DFT results

BaCaOSb2Sr2 (I4mm, no. 107) / LDA / harmonic mean of the directional hole effective masses 0.212 m0 / G_Hill 24.86 GPa / isotropic Young's modulus in the Voigt–Reuss–Hill (VRH) scheme 62.37 GPa / stiffness matrix element C11 90.81 GPa / stiffness matrix element C12 24.79 GPa / stiffness matrix element C13 25.46 GPa
nickel orthosilicate (Fd-3m, no. 227) / r2SCAN+rVV10 / calculated widest gap in the density of states around E_F 2.394 eV / calculated HOMO-LUMO energy gap ΔE_HL 2.394 eV
Ti2WRh intermetallic (P4/mmm, no. 123), (110) face, 8.7 Å film / PBEsol / γ_surf 2.69 J m-2
Pd3Pb2Te2 (palladium lead telluride) (Pmmn, no. 59), Pt at the Pd position (Pt_Pd) (9-fold site), 1 in 12 / HISS / N(E) within ~0.4 eV of E_F 0.228 states/eV per atom
NiAs-type titanium monoselenide (P63/mmc, no. 194), S at the Se position (S_Se), 1 in 18 / PBEsol / N(E) within ~0.4 eV of E_F 0.609 states/eV per atom
Nb9NiPt17 intermetallic (Imm2, no. 44) / HSE06 / N(E) within ~0.4 eV of E_F 0.447 states/eV per atom
Pd6AuZn2 intermetallic, slab model of the (010) surface, about 11 Å thick ({001} on the underlying tetragonal axes) / BLYP (remark: doubtful) / N(E) within ~0.2 eV of E_F 0.536 states/eV per atom
CdHg2Zn2S5 (R3m) / PET-OMat-S (machine-learned potential) / G_Hill 20.84 GPa / isotropic Young's modulus in the Voigt–Reuss–Hill (VRH) scheme 55.61 GPa / stiffness matrix element C11 80.11 GPa / stiffness matrix element C12 41.45 GPa / stiffness matrix element C13 39.36 GPa / stiffness matrix element C33 106.5 GPa
zinc metasilicate(010) (Pnc2, no. 30), 10.8 Å film / HISS / ionization potential 8.51 eV
bismuth niobate(110) (Cmc21, no. 36), 7.6 Å film / r2SCAN / ionization potential 7.01 eV
PtAg2Cu3 (Pmmm), (110) surface, 4.4 Å film / HSE06 (remark: doubtful) / work function 4.84 eV
MoCo2Ni intermetallic (I4/mmm, no. 139) / r2SCAN / a-axis length 3.608 angstrom / c lattice constant 6.982 angstrom